Within r2SCAN+D3(BJ), titanium disulfide (TiS2) [R3m] (at the lattice parameters of TiSe2) is found to have a lowest optical phonon frequency at Γ (imaginary shown as negative) of 53.54 cm^-1.
Within EAM (force field), AgMo6Pt [Pm-3] is found to have a Hill shear modulus of 110.0 GPa, a Young's modulus (Voigt–Reuss–Hill average) of 285.7 GPa, a second-order elastic constant C11 of 423.6 GPa, a second-order elastic constant C12 of 143.6 GPa, a second-order elastic constant C44 of 93.49 GPa and a Hill-averaged Poisson ratio of 0.299.